Simulation summary

cyclo[CCCHCH(O)CH] adsorbed on Ir(100) by RPBE//rev-vdW-DF2 (remark: the same calculation in rev-vdW-DF2 missed its lab check) -> formation energy E$_{f}$ with respect to gaseous H$_{2}$O, CH$_{4}$ and H$_{2}$ 7.65 eV
an adatom of Au on free-standing monolayer BiOCl by DFT-HSE06 (remark: depends on the cell's size; the same atoms are lower as another defect; not checked against measurements) -> zero-charge defect formation energy, bulk fcc gold reservoir 2.67 eV
an O vacancy near the interface of orthorhombic HfO2(100) on amorphous SiO2, 1.9 Å into the amorphous SiO2 from interface 1, total charge 0, reaction: Si-Si + H2 → Si-H + H-Si by RPBE (remark: one path at one site in one model; may include a change elsewhere in the stack; the products have a lower arrangement; not checked against measurements) -> formation energy of the final state from the neutral site and gas-phase H$_{2}$ 1.23 eV
aluminum nitride, $\mathrm{Zr_{Al}}$–$\mathrm{Ti_{Al}}$ complex, charge -1, spin 1/2, about Cs symmetry, nucleus: Al with 4 N at 1.87 to 1.88 Å, 2.83 Å from the atom with the most spin, mean of 2 alike by r²SCAN on HSE06 geometries (remark: the ground state is unsure; the isotropic part lacks core polarization) -> a$_{iso}$(²⁷Al) 8.71 MHz, axial part b of the aluminum-27 hyperfine interaction (A∥ = A$_{iso}$ + 2b) 1.24 MHz
amorphous HfO2 with 6.7 OH per nm², N atom (in C9H17N2Zr; bonded to 2 C and Zr) of the adsorbed product of the step O-H* + ZrCp(NMe2)3 → O-Zr(C5H5)(NMe2)2* + HNMe2, coverage 0.84 per nm² by HSE06 ΔSCF on r²SCAN+rVV10 geometries (remark: not checked against measurements; one small patch, and a learned potential made the glass; the product may have lower forms) -> N 1s core-level shift (CLS) vs. gas-phase CpZr(NMe2)3 N bonded to 2 C and Zr, mean of 3 alike atoms -0.94 eV
isolated F adatom on W(100) by r²SCAN+rVV10 (remark: this method missed its lab check on barriers; the slab's magnetism may be an artefact) -> lowest-barrier direction's hop activation energy 0.112 eV, surface migration energy by the hopping mechanism, second easiest direction 0.274 eV
aqueous cleavage of the Si-O bond of Si(SiH3)3-OH (a cluster model of silicon) by OH⁻, 3 further explicit waters, etchant at 1 mol/L, associative path by r²SCAN-D4/SMD//B3LYP-D4 (remark: this method missed its lab check; the change with temperature is unreliable) -> decadic logarithm of the Eyring–Polanyi rate per bond in s⁻¹ at 80 °C with etchant at 1 mol dm⁻³ 4.0
In-Ga-Zn oxide (amorphous, 2:1:2 metal atomic ratio), Zn atom (bonded to 3 O and 2 H; to 4 O without the defect; 1.66 Å from the defect) at an O vacancy holding two H (charge 0; as two H on metals; the missing O was bonded to 2 In and 1 Zn; nearest metals Zn at 2.0 Å, In at 2.1 Å, Zn at 2.9 Å, In at 3.1 Å and Zn at 3.4 Å) by HSE06 on r²SCAN geometries (remark: such values missed their lab check; a learned potential made the glass; includes a lasting rearrangement of the glass) -> C_Q (e²qQ/h) of ⁶⁷Zn 15.5 MHz
C-type yttrium oxide, $\mathrm{O_{i}}$–$\mathrm{Hf_{Y}}$ complex, charge -1, C1 symmetry, local vibrational mode: the 2nd highest of 3 by DFT-r2SCAN (remark: its lab check passed, but had no case like this; may lie within the host's longitudinal optical band) -> harmonic vibrational frequency 638 1/cm, harmonic LVM frequency with the defect's ¹⁶O replaced by ¹⁸O 633 1/cm, harmonic wavenumber ν̃ with oxygen-18 substituted for one oxygen-16 atom at a distance of 2.49 Å from the defect's oxygen 632 1/cm
OH/H-terminated Si(100)-(2×1) (one of each per dimer, all OH on the same side of the dimer row), band of the Hf-O stretch of O bonded to Hf and Si (mixed with the motion of the slab's own bonds; Si-O stretch of O bonded to Hf and Si; one mode per cell) at the reacting site after the step O-H* + Hf(NEtMe)4 → O-Hf(NEtMe)3* + HNEtMe, 1.2 nm² cell by rev-vdW-DF2 (remark: not checked against measurements; the product may have lower forms) -> surface-normal component of the infrared intensity per cell 6.9 km/mol
amorphous phase of La$_{2}$Si$_{2}$O$_{7}$, reaction Si-O + H2 → Si-H + H-O of one molecule with one Si-O bond, at one 1.63 Å bond picked as typical, with the attacked Si bonded to 4 O, and the leaving O to 1 Si and 2 La at angles of 103° and 134° to the bond, in the product by r²SCAN+rVV10 (remark: a learned potential made the glass; other bonds change too) -> Bader charge on Si at the site of attack 3.11 e, Bader charge on the leaving O atom -1.34 e, AIM charge on the attacking hydrogen atom from the reactant molecule -0.70 e, transferred-H Bader charge 0.63 e
gallium zinc oxide (amorphous, 2 Ga per 1 Zn), O atom (bonded to 2 Ga and 1 Zn; 3.50 Å from the defect) at an O vacancy holding one H (charge +1; as H on metal; the missing O was bonded to 2 Ga and 2 Zn; nearest metals Ga at 1.7 Å, Ga at 2.2 Å, Zn at 2.5 Å, Zn at 2.5 Å and Zn at 2.9 Å) by LAK on r²SCAN geometries (remark: such values missed their lab check; a learned potential made the glass) -> ¹⁷O quadrupolar coupling constant C_Q 3.96 MHz
amorphous In-Ga-Zn oxide (In:Ga:Zn = 10:1:1), O atom (neighbours Ga at 1.89 Å (which has 4 O), In at 2.13 Å (5 O), In at 2.19 Å (6 O)), defect-free, quenched sample 5, 1 eV broadening, energy scale calibrated to ZnO's measured peak by LAK with a full core hole on r²SCAN geometries (remark: not checked against measurements; a learned potential made the glass) -> X-ray absorption cross-section σ at O K-edge peak 1 of 3 0.92 Mb, O K-edge XANES peak height (absolute cross section, 2nd of 3 peaks) 0.90 Mb, O K-edge absorption cross section at the 3rd of 3 peaks 0.38 Mb
amorphous SiO2 of ordinary density, built by bond switching, one Cl2 molecule, at one cell's bottleneck, in a ring of 8 Si and 8 O atoms, centred 2.41 Å from the nearest atom of the undisturbed glass, closest contact Cl to O 2.65 Å by transition-state theory on r²SCAN+rVV10 (remark: not checked against measurements; the glass is a bond-switching model; uncertain by an order of magnitude or more; a real film may be far more permeable) -> base-10 logarithm of the gas permeability of that cell in mol/(m·s·Pa) at 200 °C in the dilute limit -33.9, base-10 logarithm of the gas permeability of that cell in mol/(m·s·Pa) at 400 °C in the dilute limit -28.7, base-10 logarithm of the gas permeability of that cell in mol/(m·s·Pa) at 900 °C in the dilute limit -23.3
overlayer of CO on Al-terminated Ni$_{2}$Al$_{3}$(10$\bar{1}$1), 1.21 nm² cell by optB88-vdW//rev-vdW-DF2 (remark: not checked against measurements; lies above a mixture of thinner and denser layers in rev-vdW-DF2) -> mean adsorption energy per adsorbate at 8.3 per nm² (negative values mean binding) -0.90 eV
unsupported (111) nanosheet comprising 5 cationic layers of m-Hf$_{0.5}$Zr$_{0.5}$O$_{2}$ (P21/c), Hf and Zr in alternate planes, with 3 NH3 taken up on each face per 49 Å² cell by r²SCAN+rVV10 (remark: not checked against measurements) -> mean cation–anion bond length in cation layer 1 (numbered from the surface, average of the two faces) 2.139 Å, mean cation–anion bond length in cation layer 2 (numbered from the surface, average of the two faces) 2.132 Å, mean cation–anion bond length in cation layer 3 (numbered from the surface, average of the two faces) 2.133 Å
Rh at the bcc Mo Σ9 (114)[1$\bar{1}$0] symmetric tilt GB, one solute atom per 0.84 nm² by DFT-r2SCAN (remark: this method missed its lab check) -> min E$_{seg}$ vs. substitutional solute in bulk Mo (E$_{seg}$ < 0: segregation favored) -1.34 eV
hydroxylated (1$\bar{1}$02)-oriented α-Al$_{2}$O$_{3}$ slab with 4.1 singly coordinated and 4.1 bridging OH groups per nm², surface Al atom (bonded to 5 O, and to N of the adsorbate; 1.6 Å below the adsorbate-free surface's top heavy atom) beside intact adsorbed pyridine, coverage 0.82 per nm² by r²SCAN+rVV10 -> Al-O bond length (min) 1.79 Å, longest Al–O bond length 2.03 Å, surface–adsorbate Al–N bond length 2.03 Å
amorphous InGaZnO4 (cooled at 3 K/ps), O atom (bonded to 2 In and 2 Ga; to 2 In and 1 Ga without the defect; 2.59 Å from the defect) at interstitial H (charge -1; as H on metal; nearest metals Ga at 1.8 Å, In at 1.9 Å, Ga at 2.6 Å, In at 2.8 Å and Zn at 3.5 Å) by HSE06 on r²SCAN geometries (remark: such values missed their lab check; a learned potential made the glass; usually not the lowest form at this charge; includes a lasting rearrangement of the glass) -> ¹⁷O quadrupolar coupling constant C_Q -2.49 MHz
monoclinic zirconia, $\mathrm{Co_{Zr}}$ center, charge +2, spin 5/2, about C1 symmetry, nucleus: Co with 6 O at 1.73 to 2.18 Å, part of the defect and with the most spin by r²SCAN on HSE06 geometries (remark: transition-metal guests' couplings missed their lab check; a lower, rearranged state exists; the ground state is unsure; the orbital term is left out, and may be large; in a test radical the isotropic part was over 25% off the all-electron value) -> ⁵⁹Co isotropic hyperfine parameter a -47.8 MHz, anisotropic ⁵⁹Co hyperfine parameter b (A∥ = a + 2b) -22.8 MHz
Ta(CH$_{3}$)$_{3}$Cl$_{2}$ on the Al-terminated (110) surface of Al$_{3}$Ta precovered with 7.2 Cl/nm², 1.4 nm² cell by optB88-vdW//rev-vdW-DF2 (remark: the same calculation in rev-vdW-DF2 missed its lab check on clean surfaces; the surface itself rearranges; the layer rearranges into a lower form than its reference; the layer has a lower arrangement that the search missed; may include a further rebuilding of the surface) -> binding energy to the surface (negative if bound) -0.96 eV, change in adsorbate binding energy from the clean surface (positive = weakened, negative = strengthened) -0.30 eV
amorphous In-Ga-Zn oxide (In:Ga:Zn = 1:2:1), In atom (with a share of the trapped electrons; neighbours O at 2.12 and 2.40 Å; nearest metal Zn at 3.06 Å; 2.96 Å from the defect) at interstitial H (charge -1; as a hydroxyl; nearest metals Ga at 2.4 Å, Zn at 2.6 Å, In at 3.0 Å, Ga at 3.1 Å and Ga at 3.5 Å) by HSE06 on r²SCAN geometries (remark: such values missed their lab check, which had only other elements; a learned potential made the glass; it may ionize in a larger cell; metals trap two of the electrons, and in HSE06 such forms are almost never as stable as charge +1) -> quadrupole coupling constant C_Q of ¹¹⁵In -416 MHz, η (EFG) 0.54
indium zinc oxide (amorphous, 1 In per 2 Zn), Zn atom (bonded to 4 O; 3.19 Å from the defect) at an O vacancy (charge +2; the missing O was bonded to 2 In and 1 Zn; nearest metals In at 2.1 Å, Zn at 2.2 Å, In at 2.3 Å, Zn at 2.6 Å and Zn at 3.2 Å) by HSE06 on r²SCAN geometries (remark: such values missed their lab check; a learned potential made the glass) -> C_Q (e²qQ/h) of ⁶⁷Zn -22.9 MHz
Ruddlesden-Popper Sr4Ti3O10 with 2 La for Sr and 2 Sc for Ti in 2 formula units, lowest arrangement found, stress-free, space group P1 by r²SCAN+rVV10 (remark: not checked against measurements; the Ruddlesden-Popper cell can't hold tilts that may lower it) -> effective coordination number (ECN) of lanthanum 8.7, greatest distance of any La atom from its ideal site 0.04 Å, average Sc–ligand bond length 2.068 Å, shortest Sc–ligand distance 2.039 Å, effective coordination number (ECN) of scandium 6, greatest distance of any Sc atom from its ideal site 0.10 Å
exchange reaction W(CH$_{3}$)$_{3}$Br$_{2}$(g) + Al(CH$_{3}$)$_{3}$(g) → W(CH$_{3}$)$_{4}$Br(g) + Al(CH$_{3}$)$_{2}$Br(g) by r²SCAN-D4//ωB97X-D3(BJ) (remark: not checked against measurements; strong spin-orbit coupling is left out) -> transition-state enthalpy (298 K, doublet, step 1 of 2) relative to infinitely separated reactants -8.9 kJ mol⁻¹
hydroxylated anatase TiO2(001), with 4.7 terminal OH per nm², surface Ti atom (bonded to 6 O; 1.6 Å below the adsorbate-free surface's top heavy atom) beside intact adsorbed HfCl4, coverage 0.78 per nm² by r²SCAN ΔSCF on r²SCAN+rVV10 geometries (remark: its lab check passed, but had no case like this; the real surface's full reconstruction is left out; its calibration, in a metal, may not carry over; less sure, as electrons probably drifted into a level that the hole pulls down; less sure for a transition metal in a compound) -> Ti 2p3/2 core ionization energy (relative to the vacuum level of the surface with no adsorbate, calibrated using one experimental peak) 463.70 eV
a-InGaZnO (In:Ga:Zn = 2:3:1) with one O atom replaced by F, at an O site originally bonded to Ga at 1.85 Å, Ga at 2.02 Å, In at 2.09 Å by HISS (remark: a learned potential made the glass; not checked against measurements; one site in one model) -> Fermi level, counted upwards from the conduction band minimum, at which the ion takes two electrons and parts into a neutral O vacancy and a distant ion (charge +1) 0.18 eV
wurtzite ZnS alloyed with Cd at 33.3% of the cation sites, stress-free, one quasi-random Zn32Cd16S48 cell by DFT-PBEsol (remark: not checked against measurements) -> a-axis length 3.892 Å, unit-cell dimension along the c axis 6.373 Å
hexagonal niobium nitride (#187), $\mathrm{Pt_{N}}$ center, rich limits set by the pure elements or spontaneous vacancies, ignoring other compounds by optB86b-vdW on r²SCAN geometries (remark: not checked against measurements) -> solution energy of Pt under Nb-rich conditions, relative to bulk Pt 6.50 eV, solution energy of Pt under N-rich conditions, relative to bulk Pt 9.17 eV
Ge-centred dangling bond with Si₂Ge back-bonds near the SiO$_{2}$/Si$_{0.5}$Ge$_{0.5}$(001) interface with Si$_{0.5}$Ge$_{0.5}$ at its own relaxed lattice constant, 0.9 Å into the Si0.5Ge0.5 from interface 1, total charge 0, reaction: Ge-H → bare Ge + H in a nearby bond by r²SCAN + harmonic transition-state theory (remark: one path at one site in one model; the products have a lower arrangement; only H's modes are counted, with one too many at the saddle; no tunnelling; the same calculation in HSE06 missed its lab check) -> hydrogen-to-deuterium isotope effect on the backward reaction rate at 125 °C 1.2, hydrogen-to-deuterium isotope effect on the backward reaction rate at 400 °C 1.1
gas-phase dissociative electron attachment e⁻ + PtHMe(cod) → PtHMe⁻ + cod, cod: 1,5-cyclooctadiene by r²SCAN-D4//ωB97X-D3(BJ) (remark: not checked against measurements) -> reaction threshold energy from thermochemistry at 0 K 1.84 eV
a-SiO$_{2}$/a-InGaZnO$_{4}$ stack (model 2), O atom (bonded to 1 Zn at 1.93 Å and 2 In at 2.06 Å; 2.7 Å from the defect's centre; 2.8 Å into the amorphous InGaZnO4 from the interface) at a Ga vacancy with added H (charge -2; 1.1 Å into the amorphous InGaZnO4 from the interface) in a stack by PBEsol ΔSCF on HSE06 geometries (remark: atoms' shifts narrowly missed their lab check; one small model of the interface; includes a wider rearrangement of the stack; atoms move off their sites) -> O 1s chemical shift relative to the same atom in the absence of the defect -0.57 eV, O 1s ΔBE, initial-state part (with defect minus without, same atom) -0.43 eV, final-state (screening) contribution to the O 1s binding energy shift relative to the same atom in the defect-free structure -0.14 eV